Calculated properties

- rock-salt ZrC (Fm-3m): DFT (r2SCAN) permittivity at 633 nm (ε1) 3.7, permittivity at 633 nm (ε2) 15